Calculated properties

crystal  symmetry  case  functional  result
orthorhombic HfRhAs  No. 62  neutral missing arsenic atom (v<sub>As</sub>), 24-atom supercell, referenced to the pure elements  DFT (PBEsol)  ΔE<sub>f</sub> 3.38 eV
monoclinic Y<sub>4</sub>Hf<sub>2</sub>AsP<sub>5</sub>  No. 12  -  PET-OMat-S (machine-learned potential)  average volume per atom 21.2 Å3/atom
tetragonal LaAuCuGa<sub>2</sub> (110)  No. 129  6.5 Å thick  r²SCAN+rVV10  surface energy γ 1.40 J/m^2
tetragonal VWGe<sub>4</sub> (101)  No. 123  9.1 Å thick  r²SCAN+rVV10  workfunction 4.99 eV